Computed values

r2SCAN+D3(BJ)-ATM run on Ti6CO2 [Pnnm], (001) surface, 8.9 Å film finished: computed energy gap = 0.00 eV
HSE06 run on AgCu7 [P2/m], neutral Cu vacancy (site 1 of 5), Cu-rich environment, 32 atoms per supercell (remark: doubtful: it includes the strain energy of another functional's geometry) finished: E_form = 1.06 eV
PBEsol run on Ti5Te4 [I4/m] finished: unit cell dimension a = 10.08 Å, c-axis lattice parameter = 3.658 Å, density ρ = 6.694 g/cc, average nearest-neighbor distance = 2.767 Å, average distance from Ti to its 7 nearest neighbors = 2.820 Å; vs measured: a = 10.16, c = 3.772 Å (Ti5Te4 type, tI18)
PBEsol run on Ru6Pt4CuNiAl4 [I4/mmm] finished: mean atomic volume = 13.5 Å^3/atom
PBEsol run on MgCdHgTe3 [Cm], Al at the Hg position, sublattice concentration 1/6 (remark: doubtful) finished: ΔE_sub = 0.08 eV
HSE06 run on Cd4Sn5GeO16 [P-1] finished: unit cell dimension a = 6.292 Å, unit-cell edge length b = 6.367 Å, c-axis lattice parameter = 9.367 Å
HSE06 run on CaLa5(110) [P4/mmm], film thickness 7.7 Å finished: workfunction = 2.81 eV
LDA run on GaAlSb2(110) [I-42d], film thickness 8.7 Å (remark: doubtful: it includes the strain energy of another functional's geometry) finished: E_surf = 0.68 J m-2
HSE06 run on MgVO3 [Cmcm], Al at the Mg position, sublattice concentration 1/6 finished: computed energy separation between the highest filled and lowest empty states = 1.765 eV, total spin magnetic moment of the cell = 7 μB, largest atomic spin magnetic moment = 1.516 μB
HSE06 run on Ru5AuGa6(001) [Immm], film thickness 12.7 Å (remark: doubtful: it includes the strain energy of another functional's geometry) finished: E_surf = 2.05 J m-2
HSE06 run on 2H-MoS2 [P63/mmc], Ge substituting for Mo, 1 in 8 finished: computed largest energy gap near the Fermi level = 0.727 eV, computed energy separation between the highest filled and lowest empty states = 0.000 eV
r2SCAN run on Ca2Rh(111) [Fm-3m], film thickness 7.9 Å finished: average nearest-neighbor distance = 2.959 Å, film thickness t from the outermost nuclear positions = 6.056 Å, min. internuclear distance = 2.941 Å